First-principles data

orthorhombic SrZnHgAl2 (space group Cmcm) by SCAN (remark: doubtful: it includes the strain energy of another functional's geometry) → mixing energy relative to SrZn2Al2 and SrHg2Al2 in the I4/mmm structure -12.29 meV/atom